{"compound": "reaction in which aqueous H2O2 retains its O–O bond while splitting the Ge–N bond of a Ge(OH)3-NHGe(OH)3 cluster mimicking an oxidized germanium nitride surface", "system": "with 3 extra explicit water molecules and 1 M etchant, via an associative route", "method": "ωB97M-V/SMD//B3LYP-D4", "remark": "this method missed its lab check", "relative Gibbs energy of the pre-reactive complex (25 °C, separated reactants as zero) [kJ/mol]": 11.6, "free energy of intermediate 1 (adduct) at 25 °C with respect to the separated reactants [kJ/mol]": 54.6, "Gibbs energy ΔG of transition state 2 (transfer of hydrogen) relative to the infinitely separated reactants at 25 °C [kJ/mol]": 57.7, "second-intermediate free energy referenced to the free reactants (adduct, 25 °C) [kJ/mol]": 8.9, "TS3 free energy vs. free reactants (Ge-N bond rupture, 25 °C) [kJ/mol]": 30.4, "ΔG(separated reactants → product complex) at 25 °C [kJ/mol]": 10.5}
{"compound": "the aqueous cleavage of the Ge-Si bond of GeHF2-SiH3 (a cluster model of SiGe) by HF2⁻", "system": "3 further explicit waters, etchant at 1 mol/L, associative path", "method": "ωB97M-V/SMD//B3LYP-D4", "remark": "this method missed its lab check", "relative Gibbs energy of the pre-reactive complex (25 °C, separated reactants as zero) [kJ/mol]": 20.2, "free energy of intermediate 1 (adduct) at 25 °C with respect to the separated reactants [kJ/mol]": 8.1, "Gibbs free energy change from the free reactants to the second transition state (formation of the Ge–F bond and 2 hydrogen transfers) at 25 °C [kJ/mol]": 74.4, "second-intermediate free energy referenced to the free reactants (adduct, 25 °C) [kJ/mol]": 57.6, "free energy of the third transition state (Ge-Si bond breaking with hydrogen transfer) with respect to the isolated reactants at 25 °C [kJ/mol]": 148.2, "ΔG(separated reactants → product complex) at 25 °C [kJ/mol]": -22.0}
{"compound": "aqueous cleavage of the Si-O bond of Si(C3H7)(OH)2-OSiH3 (a cluster model of a low-k film or a silane's monolayer) by HF", "system": "with 3 extra explicit water molecules and 1 M etchant, via an associative route", "method": "LC-ωPBE-D3(BJ)/SMD//B3LYP-D4", "remark": "this method missed its lab check", "relative Gibbs energy of the pre-reactive complex (25 °C, separated reactants as zero) [kJ/mol]": 19.5, "free energy of TS1 (Si–F formation with H transfer) relative to the isolated reactants at 25 °C [kJ/mol]": 68.7, "free energy of intermediate 1 (adduct) at 25 °C with respect to the separated reactants [kJ/mol]": 60.9, "second-intermediate free energy referenced to the free reactants (adduct, 25 °C) [kJ/mol]": 49.7, "ΔG(separated reactants → product complex) at 25 °C [kJ/mol]": 15.2}
{"compound": "Si-O bond-breaking step in wet etching of low-k SiCOH (modeled by the Si(CH3)(OH)2-OH cluster) by H3PO4 in water", "system": "with 3 extra explicit water molecules and 1 M etchant, via an associative route", "method": "PBE0-D3(BJ)/SMD//B3LYP-D4", "remark": "this method missed its lab check", "relative Gibbs energy of the pre-reactive complex (25 °C, separated reactants as zero) [kJ/mol]": 7.5, "free energy of TS1 (Si–O formation with H transfer) relative to the isolated reactants at 25 °C [kJ/mol]": 70.6, "free energy of intermediate 1 (adduct) at 25 °C with respect to the separated reactants [kJ/mol]": 52.0, "second-intermediate free energy referenced to the free reactants (adduct, 25 °C) [kJ/mol]": 59.6, "ΔG(separated reactants → product complex) at 25 °C [kJ/mol]": -0.2}
{"compound": "Si-O bond breaking by F⁻(aq) in SiO2 modeled as a Si(OH)2F-OSi(OH)3 cluster", "system": "with 3 extra explicit water molecules and 1 M etchant, via an associative route", "method": "DLPNO-CCSD(T)/CBS//B3LYP-D4 plus ωB97M-V/SMD solvation", "remark": "this method missed its lab check", "relative Gibbs energy of the pre-reactive complex (25 °C, separated reactants as zero) [kJ/mol]": -2.9, "ΔG‡(TS1) vs. separated reactants (Si–F formation, 25 °C) [kJ/mol]": 14.7, "Gibbs energy of the addition intermediate at 25 °C measured from the isolated reactants [kJ/mol]": -9.4, "Gibbs free energy of TS2 (Si–O bond cleavage) relative to the separated reactants at 25 °C [kJ/mol]": 56.1, "ΔG(separated reactants → product complex) at 25 °C [kJ/mol]": 1.1}
{"compound": "the aqueous cleavage of the Ga-N bond of Ga(OH)2(H2O)-NHGa(OH)2(H2O) (a cluster model of GaN) by HO2⁻ (keeping its O-O bond)", "system": "3 further explicit waters, etchant at 1 mol/L, a path on which the metal first binds the new group", "method": "ωB97M-V/C-PCM//B3LYP-D4", "remark": "this method missed its lab check; includes the metal's uptake of water; the metal may hold too few waters; forms with a further bridge, which can be much lower, were left out", "relative Gibbs energy of the pre-reactive complex (25 °C, separated reactants as zero) [kJ/mol]": -66.6, "free energy of TS1 (Ga–O formation with H transfer) relative to the isolated reactants at 25 °C [kJ/mol]": -25.2, "relative Gibbs energy ΔG of the intermediate (bond uncleaved, incoming non-water group bound to the metal, 25 °C, separated reactants as zero) [kJ/mol]": -56.8, "Gibbs free energy of TS2 (Ga–N bond cleavage) relative to the separated reactants at 25 °C [kJ/mol]": -1.8, "ΔG(separated reactants → product complex) at 25 °C [kJ/mol]": -73.7}
{"compound": "the aqueous cleavage of the Si-N bond of Si(NH2)2F-NHSiH3 (a cluster model of silicon nitride) by H2SO4", "system": "3 further explicit waters, etchant at 1 mol/L, its parts already together, associative path", "method": "PBE0-D3(BJ)/SMD//B3LYP-D4", "remark": "this method missed its lab check", "relative Gibbs energy of the pre-reactive complex (25 °C, separated reactants as zero) [kJ/mol]": -16.6, "ΔG‡(TS1) vs. separated reactants (Si–O formation, 25 °C) [kJ/mol]": -5.2, "free energy of intermediate 1 (adduct) at 25 °C with respect to the separated reactants [kJ/mol]": -31.9, "second-intermediate free energy referenced to the free reactants (adduct, 25 °C) [kJ/mol]": -48.3, "relative Gibbs energy of intermediate 3 (adduct, 25 °C, separated reactants = 0) [kJ/mol]": -84.8, "free energy of the fourth transition state (forming the Si–O bond) with respect to the isolated reactants at 25 °C [kJ/mol]": -51.9}
{"compound": "the aqueous cleavage of the Zn-O bond of Zn(OH)(H2O)2-OZn(OH)(H2O)2 (a cluster model of an oxide of In, Ga, Zn or Sn, such as IGZO or ITO) by NH3", "system": "3 further explicit waters, etchant at 1 mol/L, a path on which the metal first binds the new group", "method": "PBE0-D3(BJ)/SMD//B3LYP-D4", "remark": "this method missed its lab check; includes the metal's uptake of water; the metal may hold too few waters; forms with a further bridge, which can be much lower, were left out", "relative Gibbs energy of the pre-reactive complex (25 °C, separated reactants as zero) [kJ/mol]": -11.7, "ΔG‡(TS1) vs. separated reactants (Zn–N formation, 25 °C) [kJ/mol]": 15.0, "relative Gibbs energy ΔG of the intermediate (bond uncleaved, incoming non-water group bound to the metal, 25 °C, separated reactants as zero) [kJ/mol]": -40.9, "Gibbs free energy of TS2 (Zn–O bond cleavage) relative to the separated reactants at 25 °C [kJ/mol]": -2.1, "ΔG(separated reactants → product complex) at 25 °C [kJ/mol]": -30.1}
{"compound": "aqueous cleavage of the Si-H bond of Si(OSiH3)(SiH3)(OH)-H (a cluster model of silicon with oxygen) by HF", "system": "with 3 extra explicit water molecules and 1 M etchant, via an associative route", "method": "DLPNO-CCSD(T)/CBS//B3LYP-D4 plus ωB97M-V/SMD solvation", "remark": "this method missed its lab check", "relative Gibbs energy of the pre-reactive complex (25 °C, separated reactants as zero) [kJ/mol]": 24.2, "free energy of TS1 with respect to the isolated reactants at 25 °C (Si–F formation with 3 H transfers) [kJ/mol]": 69.2, "Gibbs energy of the addition intermediate at 25 °C measured from the isolated reactants [kJ/mol]": 21.2, "G_TS2 − ΣG(isolated reactants) at 25 °C (cleavage of the Si–H bond accompanied by 3 H transfers) [kJ/mol]": 79.4, "ΔG(separated reactants → product complex) at 25 °C [kJ/mol]": -87.5}
{"compound": "the aqueous cleavage of the Zr-O bond of Zr(OH)3-OSi(OH)3 (a cluster model of a silicate of Zr) by H2O2 (keeping its O-O bond)", "system": "3 further explicit waters, etchant at 1 mol/L, a path on which the metal first binds the new group", "method": "ωB97M-V/C-PCM//B3LYP-D4", "remark": "this method missed its lab check; includes the metal's uptake of water; the metal may hold too few waters; forms with a further bridge, which can be much lower, were left out", "relative Gibbs energy of the pre-reactive complex (25 °C, separated reactants as zero) [kJ/mol]": -25.0, "ΔG‡(TS1) vs. separated reactants (Zr–O formation, 25 °C) [kJ/mol]": -18.3, "relative Gibbs energy of intermediate 1 (bond intact, new group other than H2O on the metal center, 25 °C, separated reactants = 0) [kJ/mol]": -56.6, "ΔG(separated reactants → TS2) at 25 °C with 3 H transfers in TS2 [kJ/mol]": -20.5, "relative free energy of the bond-intact second intermediate bearing a new non-aqua ligand on the metal (25 °C, sum of isolated reactants set to zero) [kJ/mol]": -67.2, "free-energy change from the separated reactants to the third transition state at 25 °C (formation of the Zr-O bond and transfer of 2 H) [kJ/mol]": -31.5}
{"compound": "aqueous-phase reaction Si(GeH3)(SiH3)(OH)-SiH3 + F⁻ (Si–Si cleavage, SiGe cluster model)", "system": "with 3 extra explicit water molecules and 1 M etchant, via an associative route", "method": "PBE0-D3(BJ)/SMD//B3LYP-D4", "remark": "this method missed its lab check", "relative Gibbs energy of the pre-reactive complex (25 °C, separated reactants as zero) [kJ/mol]": 15.7, "ΔG‡(TS1) vs. separated reactants (Si–F formation, 25 °C) [kJ/mol]": 53.5, "free energy of intermediate 1 (adduct) at 25 °C with respect to the separated reactants [kJ/mol]": 30.2, "G(TS2) − G(separated reactants) for the Si–Si bond-breaking step at 25 °C [kJ/mol]": 73.5, "Gibbs free energy change at 25 °C from the separated reactants to the second intermediate, with the bond broken and a new group bonded to the central atom [kJ/mol]": 60.8, "ΔG(separated reactants → product complex) at 25 °C [kJ/mol]": -38.0}
{"compound": "the aqueous cleavage of the Si-O bond of Si(CH2NH2)(OH)2-OSiH3 (a cluster model of a low-k film or a silane's monolayer) by HF with H3O⁺", "system": "3 further explicit waters, etchant at 1 mol/L, its parts already together, associative path", "method": "PBE0-D3(BJ)/SMD//B3LYP-D4", "remark": "this method missed its lab check", "relative Gibbs energy of the pre-reactive complex (25 °C, separated reactants as zero) [kJ/mol]": -71.4, "ΔG‡(TS1) vs. separated reactants (Si–F formation, 25 °C) [kJ/mol]": -42.0, "free energy of intermediate 1 (adduct) at 25 °C with respect to the separated reactants [kJ/mol]": -58.4, "second-intermediate free energy referenced to the free reactants (adduct, 25 °C) [kJ/mol]": -51.6, "TS3 free energy vs. free reactants (Si-O bond rupture, 25 °C) [kJ/mol]": -50.1, "ΔG(separated reactants → product complex) at 25 °C [kJ/mol]": -79.2}